Simulation summary

When the 99Ru Mössbauer spectrum of Ru₂Zn₆Ga in C2/m, no. 12 is calculated with r²SCAN, the isomeric shift of ruthenium referred to Ru metal is -0.64 mm/s, the electric quadrupole interaction parameter eQV_zz for ruthenium is 0.50 mm/s, the ruthenium electric field gradient (V_zz) is 6.44 ×10²¹ V/m² and the (V_xx − V_yy)/V_zz at the Ru site is 0.99.
When CsKLi₄Sb₂ in Pmm2, no. 25 is calculated with r2SCAN+rVV10 shifted to the HSE06 gap, the refractive index along the a axis at 589 nm is 2.90, the refractive index n_b at 589 nm is 3.18 and the refractive index for 589 nm light polarised parallel to the c-axis is 3.16.
We ran r2SCAN+rVV10 on Cs₂NaRhCl₆ in Fm3̄m, no. 225 and found that its cesium electric field gradient (V_zz) is 0.00 ×10²¹ V/m², its sodium electric field gradient (V_zz) is 0.00 ×10²¹ V/m², its rhodium electric field gradient (V_zz) is 0.00 ×10²¹ V/m², its chlorine electric field gradient (V_zz) is 19.6 ×10²¹ V/m², its (V_xx − V_yy)/V_zz at the Cl site is 0.00 and its Cl quadrupolar coupling constant C_Q (absolute value) is 38.8 MHz.
When Sr₂MgRh₄Bi₃ in P4̄m2, no. 115 is calculated with r²SCAN, the lightness in the CIE L*a*b* color space is 78, the a* value is 1, the yellowness (b*) is 7 and the CIELAB chroma C* is 7.